First-principles data

Task: estimate the HSE06-D3(BJ)//r2SCAN+rVV10 result for the reaction Si-H* + InCl3 → Si-InCl2* + HCl (ligand exchange on a hydrogen-ended surface) on Si(100)-(2×1), with one H on each dimer atom (1.18 nm² cell) (remark: its k-points omit Γ, so the gap may be too wide; other bonds change too).
Answer: calculated gap of the thin slab with its surface states (at the transition state) 2.09 eV, calculated gap of the thin slab with its surface states (after the step, with any gaseous product gone) 2.12 eV, highest occupied level of the slab (after the step, with any gaseous product gone, relative to vacuum) -6.31 eV and lowest unoccupied level of the slab (after the step, with any gaseous product gone, relative to vacuum) -4.19 eV

Q: What does HSE06-D3(BJ)//r2SCAN+rVV10 give for the etch step (*Ge)GeHF2 + HCl(g) → *GeH + GeHClF2(g) (HCl breaking the last Ge-Ge back bond) on Ge(111), with one H on each top Ge atom (1.25 nm² cell) (remark: its k-points omit Γ, so the gap may be too wide)?
A: The calculated gap of the thin slab with its surface states (before the step) is 1.82 eV, the highest occupied level of the slab (before the step, relative to vacuum) is -5.27 eV, the lowest unoccupied level of the slab (before the step, relative to vacuum) is -3.45 eV, the calculated gap of the thin slab with its surface states (at the transition state) is 1.80 eV, the calculated gap of the thin slab with its surface states (after the step, with any gaseous product gone) is 1.82 eV and the highest occupied level of the slab (after the step, with any gaseous product gone, relative to vacuum) is -4.87 eV.

Q: What does HSE06-D3(BJ)//r2SCAN+rVV10 give for the etch step (*O)SiF3 + HF(g) + NH3(g) → *OH + NH3(g) + SiF4(g) (HF breaking the last Si-O back bond, with NH3 as the proton's relay; once the site has reacted with 1 HF) on α-quartz SiO2(0001) with 9.7 F per nm² (1.44 nm² cell) (remark: one edge is a state of the slab's back)?
A: The calculated gap of the thin slab with its surface states (before the step) is 7.73 eV, the highest occupied level of the slab (before the step, relative to vacuum) is -10.20 eV, the lowest unoccupied level of the slab (before the step, relative to vacuum) is -2.46 eV, the calculated gap of the thin slab with its surface states (after the step, with any gaseous product gone) is 7.66 eV, the highest occupied level of the slab (after the step, with any gaseous product gone, relative to vacuum) is -9.96 eV and the lowest unoccupied level of the slab (after the step, with any gaseous product gone, relative to vacuum) is -2.30 eV.

Q: What does HSE06-D3(BJ)//r2SCAN+rVV10 give for the etch step (*Si)SiH3 + *Ge-H → *Si-*Ge + SiH4(g) (SiH4 leaving, with a neighbour's H; once the site has reacted with 2 H2) on Si0.5Ge0.5(100)-(2×1), with one H on each dimer atom (at the Si that starts bonded to H at 1.48, H at 1.49, H at 1.49 and Si at 2.35 Å, whose 2.35 Å bond breaks, 1.22 nm² cell) (remark: its k-points omit Γ, so the gap may be too wide; may include the relief of strain in an etched pit; one random arrangement of the alloy)?
A: The calculated gap of the thin slab with its surface states (after the step, with any gaseous product gone) is 1.53 eV, the highest occupied level of the slab (after the step, with any gaseous product gone, relative to vacuum) is -5.24 eV and the lowest unoccupied level of the slab (after the step, with any gaseous product gone, relative to vacuum) is -3.71 eV.